We ran r2SCAN+rVV10 on an unsupported (100) nanosheet comprising 8 cationic layers of orthorhombic Pbcn-HfO2 (indices in the a, b, c = 4.9, 5.7, 5.2 Å setting, adsorbate-free) (remark: not checked against measurements; the k-mesh can miss a band edge) and found that its ionisation energy (mean of both faces) is 7.71 eV, its electron affinity (mean of both faces) is 3.18 eV and its calculated band gap (counting any surface states) is 4.5 eV.
When an M-phase (P21/c) ZrO2 (-101) film with 8 layers of metal ions and vacuum on both sides (1 O adsorbed as peroxide per 35 Å² cell on each surface) is calculated with one-shot HSE06 on r2SCAN+rVV10 orbitals and geometries (remark: not checked against measurements; the k-mesh can miss a band edge), the ionisation energy (face with the higher vacuum level) is 8.06 eV, the ionisation energy (face with the lower vacuum level) is 6.93 eV, the electron affinity (face with the higher vacuum level) is 3.56 eV, the electron affinity (face with the lower vacuum level) is 2.43 eV and the calculated band gap (counting any surface states) is 4.5 eV.
We ran r2SCAN+rVV10 on an isolated slab with 6 metal-atom layers built from bulk ferroelectric Pca21 Hf0.5Zr0.5O2 in the (111) orientation (c-axis polarization, Hf and Zr occupying alternate planes, 1×2 lateral cell, adsorbed OH⁻ on the positive face and H⁺ on the negative face, each at a coverage of 2 per 91 Å²) (remark: the same calculation in HSE06 missed its lab check; sensitive to the arrangement of H; the k-mesh can miss a band edge) and found that its ionisation energy (from the bulk band edge, polarization's positive face) is 7.02 eV and its ionisation energy (from the bulk band edge, polarization's negative face) is 6.38 eV.